First-principles data

## trigonal BeF2(10-10)/ferroelectric orthorhombic HfO2(110) heterointerface
r2SCAN+rVV10 with HSE06 band edges results
valence offset (film less substrate): -3.06 eV
conduction offset (film less substrate): 1.96 eV

## Be3 Ni2 Zr1 (No. 65)
DFT-r2SCAN results
bulk modulus: 161 GPa

## cubic MgAl2O4(111)/orthorhombic ScAlN2(100) [wurtzite (11-20)] heterointerface
r2SCAN+rVV10 with HSE06 band edges results
valence offset (film less substrate): -3.27 eV
conduction offset (film less substrate): -0.206 eV

## hexagonal ZnO(10-10) with a hexagonal BeO(0001)A overlayer
r2SCAN+rVV10 results
work of separation: 1.48 J/m²
shortest distance across: 1.63 Å
interface dipole: -0.587 eV

## 2D heterostructure MoSTe/GaS
HSE06 with r2SCAN's spin-orbit shift results
theoretical lower sheet's gap: 3.30 eV
theoretical upper sheet's gap: 1.49 eV

## orthorhombic CaSO4(100)/rhombohedral Sb2Te2Se(0001) heterointerface
r2SCAN+rVV10 with HSE06 band edges results
valence offset (film less substrate): -4.05 eV
conduction offset (film less substrate): 3.97 eV

## tetragonal SnF4(001)/perovskite CaSnO3(010) heterointerface
r2SCAN+rVV10 with HSE06 band edges results
valence offset (film less substrate): -4.50 eV
conduction offset (film less substrate): -3.16 eV

## Al3 Cu1 Ni1 (No. 156), species: Al, start: crystal
DFT-PBEsol results
energy given off on taking up solid Al: 0.02 eV per Al atom
mass that the first step takes up as Al: 26.6 %